Task: estimate the r2SCAN meta-GGA result for D03 Ta₃W.
Answer: position of the strongest Raman peak 156 1/cm

Task: estimate the r2SCAN meta-GGA result for tetragonal TiSn₂O₄ in P4₂/mbc, tetragonal.
Answer: position of the strongest Raman peak 652 1/cm, percent of the area under the Raman spectrum due to the strongest band 39, Raman efficiency (strongest line) 2400 ×10⁻⁹ per cm per sr, Raman scattering efficiency dS/dΩ summed over all modes 6100 ×10⁻⁹ per cm per sr and Tr(ε∞)/3 6.48